Ni2Rh3Si3 (space group Pbam) by DFT-r2SCAN -> density 8.49 g/cm³, cohesive energy 5.59 eV/atom, states at Fermi level 0.501 per eV per atom
KLiSn2 (space group No. 2) by r²SCAN+rVV10 -> density 3.78 g/cm³, energy above competing phases 86 meV/atom, cohesive energy 2.65 eV/atom